Ba2Mg6SiGe2 (Amm2)
functional: SevenNet-l3i5 (machine-learned potential)
bulk modulus: 36 GPa

wurtzite-kesterite copper zinc silicon sulfide, tellurium-on-sulfur substitution (Te_S) (site 2 of 4), 1/16 substitution
functional: HSE06
computed largest E_g near the Fermi energy: 2.839 eV
computed highest occupied to lowest unoccupied eigenvalue gap: 2.839 eV
observed: undoped Cu2ZnSiS4 (orthorhombic wurtz-stannite, Pmn21): optical gap = 3.25 eV (optical band edge)

Ni3Pt (P63/mmc)
functional: PBEsol
transverse wave speed c_T in a polycrystalline solid: 2.450 km s⁻¹
Debye temperature from elastic constants: 361.6 K

AuClFrI2 (I4/mmm, #139)
functional: PBEsol
remark: doubtful
one-third of the trace of the high-frequency dielectric tensor: 15.41
static refractive index n(0) averaged over directions: 3.925

BiIO3Te (P2_1/c, #14), tin-on-bismuth substitution (Sn_Bi), 1/4 substitution
functional: r2SCAN+D3(BJ)
computed largest E_g near the Fermi energy: 1.175 eV
computed highest occupied to lowest unoccupied eigenvalue gap: 0.559 eV

F5FrMnRb (Pmmm, #47), chlorine-on-fluorine substitution (Cl_F) (5-fold site), 1/20 substitution
functional: r2SCAN+rVV10
total spin magnetic moment of the cell: 0.000 μ_B
largest atomic spin magnetic moment: 3.398 μ_B

In3NiPd (P-3m1, #164), (10-10) facet, slab thickness = 11.5 Å
functional: r2SCAN
workfunction: 4.45 eV

rubidium, (001)-cut slab, ≈11-Å-thick layer
functional: HSE06
remark: doubtful: this k-mesh is coarse for a metal
workfunction: 1.94 eV

BaCoCuF6 (C2, #5)
functional: r2SCAN
cell parameter a: 5.583 Å
lattice constant b: 8.973 Å
lattice parameter c: 5.585 Å

Al2As3Ga4Sb3 (P3m1, #156), neutral gallium-on-arsenic antisite defect (Ga_As) (site 3 of 3), 36-atom supercell, elemental reference states
functional: HSE06
remark: doubtful: it includes the strain energy of another functional's geometry
ΔE_f: 3.14 eV

CsLiO4Se (F-43m, #216), (110) facet, slab thickness = 8.6 Å
functional: r2SCAN
computed minimum direct energy gap: 4.442 eV

Al2C2CrNb3 (P3m1, #156)
functional: r2SCAN
bulk modulus: 186 GPa

Zr3Co2PdAl3 (P-62m)
functional: r2SCAN
average volume per atom: 16.3 A^3/atom

C3Hf5Sn2 (C2/m, #12), neutral tin monovacancy (V_Sn), supercell of 30 atoms
functional: r2SCAN
density of states within about 0.4 eV of the Fermi energy: 0.343 states/eV per atom

Ga5NP4 (Imm2)
functional: r2SCAN
formation enthalpy: -0.44 eV atom⁻¹

ζ-C3V4, (10-11) facet, slab thickness = 7.5 Å
functional: HSE06
density of states within about 0.2 eV of the Fermi energy: 0.317 states/eV per atom